At the DFT-PBE level, LiThTe2 in Fm-3m shows a volume of 27 Å³/atom.